Computed values

crystal & space group & system & method & E$_{f}$ [eV per atom] \\
\hline
tetragonal ZrNbCN & P4/mmm, No. 123 & 1:1 superlattice & PBE & -1.02 \\